{"formula": "TiO2 (anatase) (101) surface, clean before treatment, with O loss of 5.2 atoms/nm² compensated by 2 Cl per lost O", "case": "removal of one surface atom as TiCl4(g), periodic surface cell, 1.16 nm² in area", "xc": "HSE06//r2SCAN+rVV10", "remark": "not checked against measurements; an upper bound", "ΔE_rem (minimum over sites found, any ligands supplied by the surface) [eV]": 0.44}
{"formula": "bare C54-phase TiSi2(001)", "case": "N atom (bonded to 3 C, and to Ti of the surface) of intact adsorbed NMe3, θ = 0.64 nm⁻²", "xc": "RPBE ΔSCF on r2SCAN+rVV10 geometries", "remark": "not checked against measurements; the thin slab distorts; the surface is metastable, as it has a lower form", "core-level N 1s binding-energy shift (relative to N bonded to 3 C in gaseous NMe3, after adding the adsorbate-free surface's work function) [eV]": -0.34}
{"formula": "a-SiO2 between two Mo(110) contacts (1.8 extra O/nm²)", "case": "O atom (bonded to 1 Si at 1.64 Å and 2 Mo at 2.15 to 2.16 Å; 1.6 Å into the amorphous SiO2 from the electrode's outer plane) in a stack", "xc": "r2SCAN ΔSCF", "remark": "atoms' shifts narrowly missed their lab check; one small model of the interface; the stack has a lower, rebuilt form; the shift's zero is unsure by a few tenths of an eV", "O 1s BE shift (reference: mean peak position in amorphous SiO2, 3–5.5 Å from the metal) [eV]": -1.27}
{"formula": "wurtzite-structure GaN with 16.7% of its cation sites occupied by La", "case": "cell and ions relaxed to zero stress, single Ga40La8N48 SQS cell", "xc": "LDA", "remark": "not checked against measurements", "cell length a [Å]": 3.285, "lattice constant c [Å]": 5.282}
{"formula": "α-cristobalite SiO2(101) surface with 4.9 single silanol groups per nm²", "case": "F atom (bonded to B; F-B 1.37 Å; one of 2 alike) of intact adsorbed BF3, θ = 0.61 nm⁻²", "xc": "PBEsol ΔSCF on r2SCAN+rVV10 geometries", "remark": "its lab check passed, but had no case like this", "binding energy E_b of the fluorine 1s level with respect to the vacuum level of the surface without adsorbates (calibrated to one measured line) [eV]": 692.27}
{"formula": "Pca2₁ ZrO2 with Ga on 3.12% and Nb on 3.12% of the cation sites", "case": "zero stress, one Zr30GaNbO64 SQS supercell, coherent switching path through the t-phase", "xc": "PBEsol", "remark": "not checked against measurements", "polarization switching barrier [meV per formula unit]": 28.0, "energy of the switched state relative to the initial state, with the dopant sites unchanged [meV per formula unit]": 0.0, "half of the polarisation reversal 2P_s along the c-axis [μC cm⁻²]": 52.1}
{"formula": "reaction HfF4(g) + e⁻ → HfF3⁻(g) + F(g)", "xc": "r2SCAN-D4//ωB97X-D3(BJ)", "remark": "not checked against measurements", "0 K thermochemical limit for the reaction [eV]": 5.88}
{"formula": "bare (-111) surface of monoclinic HfO2", "case": "surface Hf atom (bonded to 5 O, and to 2 F of the adsorbate; 0.4 Å below the adsorbate-free surface's top heavy atom) beside reacted XeF2 (split into Xe (on Hf) and 2 × F (on Hf)), θ = 0.76 nm⁻²", "xc": "r2SCAN ΔSCF on r2SCAN+rVV10 geometries", "remark": "its lab check passed, but had no case like this; other products may be lower; less sure for a transition metal in a compound", "Hf 4f7/2 binding energy shift relative to the substrate peak [eV]": 0.04, "Hf 4f7/2 CLS in the initial-state approximation, relative to the substrate peak [eV]": -0.28, "screening component of the substrate-referenced hafnium 4f7/2 binding-energy shift [eV]": 0.32}
{"formula": "splitting of a free TiF3(OH) molecule into neutral TiF2(OH) and F fragments", "xc": "r2SCAN-D4//ωB97X-D3(BJ)", "remark": "not checked against measurements", "0 K bond dissociation energy [eV]": 6.02}
{"formula": "amorphous Al2O3 with a surface F coverage of 7.2 nm⁻²", "case": "etch step *AlF + HF(g) → *AlF-F + H (on 1 O) (HF splitting its H-F bond), at a site with one Al that starts bonded to F at 1.78, O at 1.80, O at 1.88, O at 1.88 and O at 1.88 Å, 1.11 nm² cell", "xc": "HSE06-D3(BJ)//r2SCAN+rVV10", "remark": "not checked against measurements; a lower path may exist; a surface atom is also pulled from its site; one patch of a glass that a learned potential made; one site of one small amorphous model; the surface is metastable, as it has a lower form", "activation barrier relative to the adsorbed reactants [eV]": 0.44, "barrier height relative to the separated reactants [eV]": -0.46, "back-reaction barrier [eV]": 0.82}
{"formula": "amorphous InGaZnO4 of low density (5.53 g/cm³)", "case": "Zn atom (bonded to 5 O; 3.06 Å from the defect) at interstitial H (charge +1; as a hydroxyl; nearest metals Zn at 2.3 Å, Ga at 2.4 Å, Zn at 2.8 Å, Zn at 2.9 Å and Zn at 3.1 Å)", "xc": "HSE06 on r2SCAN geometries", "remark": "such values missed their lab check; a learned potential made the glass", "⁶⁷Zn C_Q [MHz]": -17.8}
{"formula": "interstitial H in amorphous Ga-Zn-O with an Ga/Zn atomic ratio of 1/2", "case": "S6 (156-atom structural model)", "xc": "HSE06 (relaxed in HSE06) + transition-state theory with r2SCAN prefactors", "remark": "a learned potential made the glass; the activation energy is too high, to judge by measurements; a lower path may be missing", "log₁₀(D / cm² s⁻¹) at 100 °C for E_F = E_CBM, including trapping at q = -1": -17.2, "log₁₀(D / cm² s⁻¹) at 200 °C for E_F = E_CBM, including trapping at q = -1": -13.6, "log₁₀(D / cm² s⁻¹) at 300 °C for E_F = E_CBM, including trapping at q = -1": -11.3, "log₁₀(D / cm² s⁻¹) at 400 °C for E_F = E_CBM, including trapping at q = -1": -9.7}
{"formula": "bare Cu(100)", "case": "ordered monolayer of the phosphonic acid C6H7O3P (R-PO(OH)2 → RPO3* + H2, R = phenyl), 5.26 molecules per nm², 2 per cell", "xc": "optB88-vdW on rev-vdW-DF2 geometries", "remark": "not checked against measurements", "energy of reaction per attached molecule starting from the unfunctionalised substrate and the gas (negative if downhill) [eV]": -0.90}
{"formula": "wurtzite-structure Al0.67Sc0.33N with 16.7% of its cation sites occupied by Gd", "case": "cell relaxed to zero stress, single Al24Sc16Gd8N48 SQS, all units switched together via the layered hexagonal phase", "xc": "r2SCAN", "remark": "not checked against measurements", "polarization switching barrier [meV per formula unit]": 120.3, "energy of the switched state relative to the initial state, with the dopant sites unchanged [meV per formula unit]": -0.8}
{"formula": "the product complex of the gas-phase ligand exchange Al(N(CH3)2)3 + BH3 → AlH(N(CH3)2)2 + BH2N(CH3)2", "case": "singlet", "xc": "r2SCAN-D4//ωB97X-D3(BJ)", "remark": "not checked against measurements", "ΔH(298 K) relative to separated reactants [kJ/mol]": -244.8}
{"formula": "Pca2₁ HfO2 with Ba on 3.12% and Nb on 6.25% of the cation sites", "case": "cell and ions relaxed to zero stress, single Hf29Nb2BaO64 SQS cell", "xc": "r2SCAN+rVV10", "mean static k value at fixed strain": 23.2, "ε_a at fixed strain (static, long axis)": 20.7, "clamped static relative permittivity along b": 25.6, "static dielectric constant along the polar c axis at fixed strain": 23.2}
{"formula": "Si-transfer step from adsorbed SiCH3 to the Co(0001) surface, SiCH3* → CH3* + Si*", "xc": "RPBE//rev-vdW-DF2", "transition-state energy relative to the adsorbed reactant [eV]": 1.65}
{"formula": "gaseous LaCp2(OiPr)", "xc": "PBE0-D3(BJ)", "molecular dipole moment [D]": 0.95, "HOMO energy level [eV]": -6.33, "computed frontier orbital energy gap [eV]": 5.09, "zero-point vibrational correction [kJ/mol]": 691.8, "absolute entropy at 298 K (standard state) [J/(mol K)]": 570, "harmonic wavenumber of the strongest infrared band [cm^-1]": 781}
{"formula": "O-covered Ru(0001) at a coverage of 4.0 O atoms/nm², starting from the clean surface", "case": "periodic surface cell, 0.76 nm² in area", "xc": "r2SCAN+rVV10", "mean QTAIM (Bader) atomic charge in the starting surface, surface Ru subsequently bonded to 1 added O [e]": -0.06, "mean Bader charge of surface Ru bonded to 1 added O, after modification [e]": 0.25, "mean interatomic distance, prior to modification, along the Ru–Ru back bonds that stay intact, for surface Ru binding 1 added O [Å]": 2.656, "average length of the unbroken Ru–Ru back bonds after surface modification, for surface Ru atoms with 1 added O attached [Å]": 2.672}
{"formula": "isolated neutral Ne–Au atom pair", "case": "lowest electronic state found, head-on collision, vs. center-of-mass energy", "xc": "scalar-relativistic Hartree-Fock", "remark": "not checked against measurements", "classical turning point at 1 eV [Å]": 2.168, "classical turning point at 3 eV [Å]": 1.831, "classical turning point at 10 eV [Å]": 1.512, "classical turning point at 30 eV [Å]": 1.259, "classical turning point at 100 eV [Å]": 0.988, "classical turning point at 300 eV [Å]": 0.751}
{"formula": "AlBrI3(ads) → AlI3(ads) + Br(ads) on Al3Sc(111) with mixed Al/Sc termination", "xc": "harmonic transition-state theory on optB88-vdW//rev-vdW-DF2", "remark": "the same calculation in rev-vdW-DF2 missed its lab check on barriers; a lower path, on which other bonds change too, may exist", "decadic logarithm of the forward rate coefficient in s⁻¹ at 200 °C": 3.4, "decadic logarithm of the forward rate coefficient in s⁻¹ at 300 °C": 5.1, "decadic logarithm of the forward rate coefficient in s⁻¹ at 400 °C": 6.2, "log10 k_b (s⁻¹ per site, unit coverages) at 300 °C": -2.6}
{"formula": "pristine (100) surface of TiN", "case": "reaction [C6H6N]* + Ru(C6H6)(chd) → [C6H6N]Ru(C6H6)* + chd (Ru(C6H6)(chd) = (benzene)(1,3-cyclohexadiene)ruthenium) at a full inhibitor layer of aniline (bound by aniline → C6H6N* + ½ H2; 4.5 per nm²), 1.78 nm² of surface per supercell", "xc": "r2SCAN+rVV10", "remark": "not checked against measurements; from a constrained structure, not a true saddle", "TS energy relative to separated reactants [eV]": 4.96, "activation energy from the adsorbed state [eV]": 5.54}
{"formula": "the gas-phase protolysis Co(acac)2 + HCl → Co(acac)Cl + Hacac", "case": "Hacac: acetylacetone (enol), acac: acetylacetonate", "xc": "PBE0-D3(BJ)//ωB97X-D3(BJ)", "remark": "the same calculation in ωB97M-V missed its lab check on activation energies; the saddle lies below the separated products", "transition-state enthalpy relative to the free reactants at 298 K for the quartet pathway [kJ/mol]": -0.4}
{"formula": "C (carbon)", "sg": "#227", "case": "pure shear stress on the (111) plane in the [11-2] direction", "xc": "RPBE", "remark": "not checked against measurements", "engineering shear strain γ_m corresponding to the stress maximum [%]": 30.4}